At the PBEsol level, Sr2TiMnO6 (P4/mmm) (+2.4% uniaxial strain along [110]) (remark: not the ground state) shows a net spin moment of 0.30 μ_B/atom. At the HSE06@PBE level, trigonal LiBS$_2$ (P3m1) (remark: doubtful: the k-points may have missed a band edge, or a crossing of bands) shows a computed electronic band gap of 1.71 eV. At the PET-OMat-S (machine-learned potential) level, trigonal TiSiC$_2$ (P3m1) (+3% biaxial strain in (0001), no Poisson relaxation) shows a ΔE vs. the undeformed cell of 26.04 meV atom⁻¹ and an average of the two in-plane principal stresses (tension taken as positive) of 10.94 GPa. According to HSE06, tetragonal HfSnO$_4$ (hafnium tin oxide) (P-4m2) (P = 20 GPa) has a computed electronic band gap of 3.75 eV. At the HSE03 level, cubic BaTiO3 (Pm-3m) shows a computed electronic band gap of 3.03 eV. Measurements on it find a band gap of 3.41 eV (thermal gap from high-temperature equilibrium conductivity (above 600 C), conductivity minimum vs PO2). At the PBE level, tetragonal ordered LiZn$_{0.5}$Cd$_{0.5}$P (P-4m2) (+2% uniaxial deformation along [100]) shows a ΔE vs. the undeformed cell of 2.125 meV atom⁻¹ and a σ (uniaxial, tension positive) of 1.996 GPa. At the r2SCAN level, tetragonal Li$_2$MgZrO$_4$ (lithium magnesium zirconium oxide) (I-4m2) (+1.6% uniaxial deformation along [001]) shows an average volume per atom of 10.0 Å3/atom. At the LDA level, a freestanding sheet of ordered In$_{0.5}$Ga$_{0.5}$S$_{0.5}$Se$_{0.5}$ (+1.5% in-plane biaxial strain) shows a VBM depth below vacuum of 6.15 eV. At the PBE level, monoclinic ordered Ge$_{0.5}$Si$_{0.5}$O$_2$ (P2$_1$) (shear strain of +0.75% between the [001] and [010] directions) shows a ΔE vs. the undeformed cell of 0.146 meV atom⁻¹ and a shear component of the stress tensor of 0.399 GPa. According to HSE06@PBE, a freestanding sheet of In$_2$SbAsSe$_3$Te$_3$ has an electron affinity (EA) of 4.78 eV. According to LDA, trigonal TiSnS$_4$ (titanium tin sulfide) (P-3m1) (-0.8% (0001) biaxial strain) has a lowest optical phonon frequency at Γ (imaginary shown as negative) of 35.24 cm⁻¹. According to SevenNet-l3i5 (machine-learned potential), trigonal HfTaC (hafnium tantalum carbide) (P3m1) has a lowest optical phonon frequency at Γ (imaginary shown as negative) of 111.8 cm⁻¹. At the PBE level, cubic intermetallic RuCuAl (F-43m) (-3% (111) biaxial strain) shows a lattice parameter along the a axis of 5.660 Å, a density of 7.048 g/cm^3, a mean NN distance of 2.440 Å, a distance from ruthenium to the closest atom in its first coordination shell of 2.443 Å, a maximum first-shell bond length around ruthenium of 2.482 Å and an out-of-plane strain ε$_⊥$ for the (111) orientation of 4.894 %. At the SevenNet-l3i5+D3(BJ) (machine-learned potential) level, rhombohedral La$_5$ScO$_9$ (lanthanum scandium oxide) (R3) shows an average volume per atom of 15.7 Å3/atom. According to PBE+D3(BJ), trigonal ordered Hf$_{0.75}$Ti$_{0.25}$S$_{0.75}$Se$_{1.25}$ (P3m1) has a mean density of states in a window of roughly ±0.4 eV centred on E$_F$ of 0.143 states/eV per atom. At the r2SCAN level, trigonal PbGe$_2$Se$_3$ (P-3m1) shows an average volume per atom of 24.4 Å3/atom. At the PBE level, Pb3STe2 (I4/mmm) (+1.6% biaxial strain in the (001) plane) shows a computed E$_g$ (direct) of 0.505 eV. According to PBEsol+U, rhombohedral CrAuO$_2$ (chromium gold oxide) (R-3m) (P = 10 GPa) has a largest on-site spin moment of 2.454 μ_B. According to LDA, epsilon-NbN (P63/mmc) (started as P63/mmc (form 1)) has a mean density of states in a window of roughly ±0.2 eV centred on E$_F$ of 0.687 states/eV per atom. At the r2SCAN level, tetragonal ordered Cd$_{0.5}$Zn$_{0.5}$S (P-4m2) shows a hole effective mass m$_h$* harmonically averaged over directions of 0.378 m₀. According to LDA, cubic intermetallic CuCoAl$_2$ (Fm-3m) (same cell size and shape as IrCoAl$_2$) has a mean density of states in a window of roughly ±0.2 eV centred on E$_F$ of 0.520 states/eV per atom, a ⟨v$_F$⟩ of 5.502 10⁵ m/s and a largest on-site spin moment of 0.000 μ_B. According to PBEsol, FeB4 (Pnnm) has a mean density of states in a window of roughly ±0.2 eV centred on E$_F$ of 0.331 states/eV per atom. According to PBE+rVV10L, rhombohedral PbAs$_2$O$_2$Te$_2$ (R-3m) has an average volume per atom of 21.2 Å3/atom. According to PBE, hexagonal Mo$_2$CoNiP$_2$ (molybdenum cobalt nickel phosphide) (P-62m) (shear strain of +1.5% between the [0001] and [1-100] directions) has a mean NN distance of 2.282 Å, a distance from cobalt to the closest atom in its first coordination shell of 2.191 Å and a maximum first-shell bond length around cobalt of 2.836 Å. According to SevenNet-0 (machine-learned potential), rhombohedral ordered InTe$_{0.5}$S$_{0.5}$ (R-3m) has a Hill-averaged shear modulus G$_H$ of 5.23 GPa, a Hill-averaged Young's modulus of 15.16 GPa, a C$_{11}$ of 57.28 GPa, a C$_{12}$ of 51.58 GPa, a C$_{13}$ of 42.70 GPa and a C$_{33}$ of 62.85 GPa. At the PET-OMat-S (machine-learned potential) level, cubic intermetallic CaAu$_2$Cd (Fm-3m) shows a bulk modulus of 62 GPa. According to revPBE, B1 CrN (remark: not the ground state) has a computed electronic band gap of 0.00 eV. According to PBEsol, hexagonal YRu$_3$Si$_2$ (yttrium ruthenium silicide) (P6/mmm) (+1.5% (10-10) biaxial strain) has a c of 3.677 Å, a density of 7.770 g/cm^3, a mean NN distance of 2.538 Å, a distance from silicon to the closest atom in its first coordination shell of 2.416 Å, a maximum first-shell bond length around silicon of 2.432 Å and an out-of-plane strain ε$_⊥$ for the (10-10) orientation of -1.367 %. At the PBE level, cubic CsKSnCl$_6$ (cesium potassium tin chloride) (F-43m) (-0.8% uniaxial deformation along [001]) shows an average volume per atom of 32.2 Å3/atom. At the HSE06@PBE level, ZnCd3S4 (Cm) (+3% uniaxial strain along [001]) shows a computed electronic band gap of 2.20 eV. At the MACE-MPA-0 (machine-learned potential) level, TiCoBi (F-43m) shows a ΔH$_f$ of -0.32 eV/atom. At the PET-MAD-S 1.6+D3(BJ) (machine-learned potential) level, Janus SnSSe shows an average volume per atom of 24.4 Å3/atom.